DFT results

We ran TASK on r²SCAN geometries on InAlP₂ (P-4m2) with a substitutional Ge concentration of 3.4×10²⁰/cm³ (3.12% of In lattice sites) (ordered alloy supercell, periodic charge-neutral doping, pristine r2SCAN lattice constants, SOC not included) (remark: not checked against measurements) and found that its computed mean energy of the minority-spin Ge s level in the gap (above the valence band edge) is 2.26 eV, its computed bottom of the minority-spin Ge s level in the gap (above the valence band edge) is 2.17 eV, its computed top of the minority-spin Ge s level in the gap (above the valence band edge) is 2.36 eV, its filling of the minority-spin Ge s level in the gap is 0.0 % and its share on Ge of the minority-spin Ge s level in the gap is 28 %.